DFT results

baddeleyite-type HfO₂, As_Hf defect, spin magnetic moments of 0 and 1 μB in charge states -3 and -4, respectively
functional: r²SCAN
remark: one charge is never the lowest (negative U); the same atoms are lower as another defect; a lower electronic state was found; it has rearranged away from the named sites; one charge would lose its carrier to a band; such values missed their lab check
reorganisation energy λ for q = -3, starting at the q = -4 equilibrium geometry: 2.76 eV

β-Si3N4 (space group P63/m), Pt on Si's site, net spin 1 μB at charge -3 and 0 μB at charge -4
functional: HISS
remark: an unsure charge correction; such values missed their lab check
reorganisation energy λ for q = -3, starting at the q = -4 equilibrium geometry: 1.32 eV
Huang–Rhys factor in charge state -3, starting from the geometry of charge state -4: 48
effective phonon energy ħΩ in charge state -3, along the -3/-4 configuration coordinate: 24 meV
reorganisation energy λ for q = -4, starting at the q = -3 equilibrium geometry: 1.16 eV
Huang–Rhys factor in charge state -4, starting from the geometry of charge state -3: 46
effective phonon energy ħΩ in charge state -4, along the -3/-4 configuration coordinate: 22 meV

HfZrO4 (space group Pc), vacancy of Zr, net spin 1 μB at charge -3 and 0 μB at charge -4, in a metastable form at charge -4
functional: r²SCAN
remark: one charge is never the lowest (negative U); such values missed their lab check
reorganisation energy λ for q = -3, starting at the q = -4 equilibrium geometry: 0.82 eV
Huang–Rhys factor in charge state -3, starting from the geometry of charge state -4: 22
effective phonon energy ħΩ in charge state -3, along the -3/-4 configuration coordinate: 30 meV
reorganisation energy λ for q = -4, starting at the q = -3 equilibrium geometry: 1.54 eV
Huang–Rhys factor in charge state -4, starting from the geometry of charge state -3: 41
effective phonon energy ħΩ in charge state -4, along the -3/-4 configuration coordinate: 33 meV

c-Si, C_Si–Hᵢ complex, spin magnetic moments of 0 and 1 μB in charge states +1 and 0, respectively
functional: DD-r2SCAN
remark: such values missed their lab check
reorganisation energy λ for q = +1, starting at the q = 0 equilibrium geometry: 0.10 eV
Huang–Rhys factor in charge state +1, starting from the geometry of charge state 0: 3.4
effective phonon energy ħΩ in charge state +1, along the +1/0 configuration coordinate: 30 meV
reorganisation energy λ for q = 0, starting at the q = +1 equilibrium geometry: 0.08 eV
Huang–Rhys factor in charge state 0, starting from the geometry of charge state +1: 3.0
effective phonon energy ħΩ in charge state 0, along the +1/0 configuration coordinate: 27 meV

ZnGaInO₄ (space group P2/m), V_O defect, ordered cation arrangement, at the O site with 3 In and 1 Zn nearest neighbours, mean distance 2.12 Å, net magnetization 1 μB in charge state +1 and 0 μB in charge state 0, metastable structure in charge state 0
functional: HISS
remark: one charge is never the lowest (negative U); such values missed their lab check
reorganisation energy λ for q = +1, starting at the q = 0 equilibrium geometry: 1.35 eV
reorganisation energy λ for q = 0, starting at the q = +1 equilibrium geometry: 1.01 eV

beta-Ga2O3 (space group C2/m), Cr on Ga's site, on the Ga site with 4 O neighbours at a mean 1.84 Å, net spin 0 μB at charge +3 and 1 μB at charge +2
functional: DD-r2SCAN
remark: such values missed their lab check
reorganisation energy λ for q = +3, starting at the q = +2 equilibrium geometry: 1.20 eV
Huang–Rhys factor in charge state +3, starting from the geometry of charge state +2: 26
effective phonon energy ħΩ in charge state +3, along the +3/+2 configuration coordinate: 41 meV
reorganisation energy λ for q = +2, starting at the q = +3 equilibrium geometry: 1.25 eV
Huang–Rhys factor in charge state +2, starting from the geometry of charge state +3: 27
effective phonon energy ħΩ in charge state +2, along the +3/+2 configuration coordinate: 41 meV

alpha-quartz SiO2 (space group P3221), P on Si's site next to a vacancy of O, net spin 0 μB at charge +3 and 1 μB at charge +2, in a metastable form at charge +2
functional: DD-r2SCAN
remark: it has rearranged away from the named sites; the pair isn't bound at some charges; an unsure charge correction; such values missed their lab check
reorganisation energy λ for q = +3, starting at the q = +2 equilibrium geometry: 2.17 eV
Huang–Rhys factor in charge state +3, starting from the geometry of charge state +2: 52
effective phonon energy ħΩ in charge state +3, along the +3/+2 configuration coordinate: 37 meV
reorganisation energy λ for q = +2, starting at the q = +3 equilibrium geometry: 2.66 eV
Huang–Rhys factor in charge state +2, starting from the geometry of charge state +3: 50
effective phonon energy ħΩ in charge state +2, along the +3/+2 configuration coordinate: 49 meV

diamond-cubic Ge, Mn_Ge defect, spin magnetic moments of 4 and 5 μB in charge states -1 and -2, respectively
functional: DD-r2SCAN
remark: such values missed their lab check
reorganisation energy λ for q = -1, starting at the q = -2 equilibrium geometry: 0.05 eV
Huang–Rhys factor in charge state -1, starting from the geometry of charge state -2: 4.4
effective phonon energy ħΩ in charge state -1, along the -1/-2 configuration coordinate: 10 meV
reorganisation energy λ for q = -2, starting at the q = -1 equilibrium geometry: 0.06 eV
Huang–Rhys factor in charge state -2, starting from the geometry of charge state -1: 5.1
effective phonon energy ħΩ in charge state -2, along the -1/-2 configuration coordinate: 11 meV

4H-SiC, Mg_Si–V_C complex, at the hexagonal C site and the quasi-cubic Si site, total magnetic moment 1 μB (charge -1) and 0 μB (charge -2), metastable state of charge -1
functional: HSE06
remark: such values missed their lab check
reorganisation energy λ for q = -1, starting at the q = -2 equilibrium geometry: 0.46 eV
Huang–Rhys factor in charge state -1, starting from the geometry of charge state -2: 9.4
effective phonon energy ħΩ in charge state -1, along the -1/-2 configuration coordinate: 43 meV
reorganisation energy λ for q = -2, starting at the q = -1 equilibrium geometry: 0.40 eV
Huang–Rhys factor in charge state -2, starting from the geometry of charge state -1: 7.9
effective phonon energy ħΩ in charge state -2, along the -1/-2 configuration coordinate: 43 meV

hexagonal GaN, Re_Ga defect, spin magnetic moments of 1 and 0 μB in charge states +1 and 0, respectively
functional: HSE06
remark: such values missed their lab check
reorganisation energy λ for q = +1, starting at the q = 0 equilibrium geometry: 0.51 eV
Huang–Rhys factor in charge state +1, starting from the geometry of charge state 0: 12
effective phonon energy ħΩ in charge state +1, along the +1/0 configuration coordinate: 34 meV
reorganisation energy λ for q = 0, starting at the q = +1 equilibrium geometry: 0.50 eV
Huang–Rhys factor in charge state 0, starting from the geometry of charge state +1: 12
effective phonon energy ħΩ in charge state 0, along the +1/0 configuration coordinate: 33 meV

Si₂N₂O (space group Cmc2₁), V_O defect, spin magnetic moments of 1 and 0 μB in charge states -1 and -2, respectively
functional: DD-r2SCAN
remark: a lower electronic state was found; such values missed their lab check
reorganisation energy λ for q = -1, starting at the q = -2 equilibrium geometry: 1.77 eV
Huang–Rhys factor in charge state -1, starting from the geometry of charge state -2: 34
effective phonon energy ħΩ in charge state -1, along the -1/-2 configuration coordinate: 47 meV
reorganisation energy λ for q = -2, starting at the q = -1 equilibrium geometry: 1.21 eV
Huang–Rhys factor in charge state -2, starting from the geometry of charge state -1: 23
effective phonon energy ħΩ in charge state -2, along the -1/-2 configuration coordinate: 46 meV

baddeleyite (ZrO₂), Hg_Zr defect, net magnetization 0 μB (q = 0), 1 μB (q = -1), metastable geometry for q = -1
functional: HSE06
remark: one charge is never the lowest (negative U); such values missed their lab check
reorganisation energy λ for q = 0, starting at the q = -1 equilibrium geometry: 1.44 eV
Huang–Rhys factor in charge state 0, starting from the geometry of charge state -1: 85
effective phonon energy ħΩ in charge state 0, along the 0/-1 configuration coordinate: 14 meV
reorganisation energy λ for q = -1, starting at the q = 0 equilibrium geometry: 1.22 eV
Huang–Rhys factor in charge state -1, starting from the geometry of charge state 0: 75
effective phonon energy ħΩ in charge state -1, along the 0/-1 configuration coordinate: 13 meV

rock-salt MgO, P_O defect, spin magnetic moments of 1 and 2 μB in charge states +2 and +1, respectively
functional: r²SCAN
remark: one charge is never the lowest (negative U); a lower electronic state was found; such values missed their lab check
reorganisation energy λ for q = +2, starting at the q = +1 equilibrium geometry: 1.19 eV
reorganisation energy λ for q = +1, starting at the q = +2 equilibrium geometry: 3.33 eV

sphalerite (ZnS), Sn_Zn defect, spin magnetic moments of 1 and 0 μB in charge states +1 and 0, respectively
functional: r²SCAN
remark: such values missed their lab check
reorganisation energy λ for q = +1, starting at the q = 0 equilibrium geometry: 0.51 eV
Huang–Rhys factor in charge state +1, starting from the geometry of charge state 0: 17
effective phonon energy ħΩ in charge state +1, along the +1/0 configuration coordinate: 28 meV
reorganisation energy λ for q = 0, starting at the q = +1 equilibrium geometry: 0.55 eV
Huang–Rhys factor in charge state 0, starting from the geometry of charge state +1: 19
effective phonon energy ħΩ in charge state 0, along the +1/0 configuration coordinate: 27 meV

wurtzite AlN, N_Al defect, net magnetization 2 μB (q = -2), 1 μB (q = -3), metastable geometry for q = -3
functional: r²SCAN
remark: such values missed their lab check
reorganisation energy λ for q = -2, starting at the q = -3 equilibrium geometry: 1.07 eV
Huang–Rhys factor in charge state -2, starting from the geometry of charge state -3: 29
effective phonon energy ħΩ in charge state -2, along the -2/-3 configuration coordinate: 32 meV
reorganisation energy λ for q = -3, starting at the q = -2 equilibrium geometry: 1.52 eV
Huang–Rhys factor in charge state -3, starting from the geometry of charge state -2: 21
effective phonon energy ħΩ in charge state -3, along the -2/-3 configuration coordinate: 67 meV

2H-WS₂ (space group P6₃/mmc), Au_W defect
functional: r2SCAN+rVV10 with HSE06 band edges
remark: unreliable, as a larger cell changes the relaxation energy greatly
reorganisation energy λ for electron capture by a centre of charge 0: 0.01 eV